ScZr4N4(110) (space group I4/m); r2SCAN; surface energy σ 2.07 J/m2
Nb4WSi3(301) (space group I4/mcm); r2SCAN; surface energy σ 2.62 J/m2
YPdSi(031) (space group Pmmn); r2SCAN; surface energy σ 1.44 J/m2
Eu2Zn2P3 (space group C2/m), (001) surface; r2SCAN+rVV10; surface energy σ 0.86 J/m2
NaMoN2(010) (space group Pbca); r2SCAN; surface energy σ 0.81 J/m2
LiMgPd2 (space group Fm-3m), (331) surface; r2SCAN; surface energy σ 1.33 J/m2
Sr2GaTaO6 (space group I4/m), (103) surface; r2SCAN; surface energy σ 1.39 J/m2
Ba2O(001) (space group P4/nmm); r2SCAN; surface energy σ 0.19 J/m2
CuSb(0001) (space group P6_3/mmc); r2SCAN; surface energy σ 0.54 J/m2
Ir2NiSi (space group I4/mcm), (001) surface; r2SCAN; surface energy σ 2.74 J/m2
KCo(C2H8N2)(CO3)2·H2O (space group P2/c), (11-1) surface, no spin; r2SCAN+U+rVV10; surface energy σ 0.30 J/m2
CdHf2N3(102) (space group Pnma); r2SCAN; surface energy σ 0.96 J/m2
Sc6Cu2O (space group P21/c), (100) surface; r2SCAN; surface energy σ 1.60 J/m2
MgAg7Zn4 (space group P-1), (-121) surface; r2SCAN; surface energy σ 0.90 J/m2
ErPd2Ge (space group Pnma), (111) surface; r2SCAN; surface energy σ 1.41 J/m2
V3MoO6(01-12) (space group R3); r2SCAN+U+rVV10; surface energy σ 1.63 J/m2